MgV4Rh5 (P4/mmm) by r2SCAN -> net moment 0.00 μB per atom
monoclinic NiTi4O4(PO4)4 (P21/c) by r²SCAN+U -> net moment 0.14 μB per atom